We ran DFT-LDA on the hexagonal NiPd3(0001) surface (space group P6_3/mmc, hexagonal) (8.8 Å film) (remark: doubtful: it includes the strain energy of another functional's geometry) and found that its surface energy is 1.93 J/m2.